{"formula": "Al1 As1 Ga1 Sb1(100)", "sg": "Pmm2", "case": "thickness t = 10.5 Å", "xc": "r2SCAN+D3(BJ)-ATM", "surface energy γ [J/m^2]": 0.77}
{"formula": "Ir8 Ni2 V1(100)", "sg": "C2/m", "case": "thickness t = 6.5 Å", "xc": "r2SCAN", "electron work function [eV]": 4.78}